orthorhombic SrLuCuS3 (Cmcm) was studied in GGA-PBE, where its net spin moment equals 0.0 μ_B/atom.

Ba2LuO3F (P4/nmm) was studied in HSEsol, where its net spin moment equals 0.0 μ_B/atom.

Within r²SCAN, monoclinic NiRh3AlSi3 (P21) is found to have a net spin moment of 0.0 μ_B/atom.

tetragonal CsMnTe2 (I-4m2) was studied in r²SCAN, where its net spin moment equals 1.0 μ_B/atom.

Within r²SCAN, SrPa2O6 (Immm) is found to have a net spin moment of 0.0 μ_B/atom.

Within r²SCAN, tetragonal ordered Ba0.5Sr0.5RuO3 (I4/mmm) is found to have a net spin moment of 0.4 μ_B/atom.

tetragonal CsNaTe (P4/nmm) was studied in r²SCAN, where its net spin moment equals 0.0 μ_B/atom.

CaPdF6 (R-3m) was studied in r2SCAN+rVV10, where its net spin moment equals 0.0 μ_B/atom.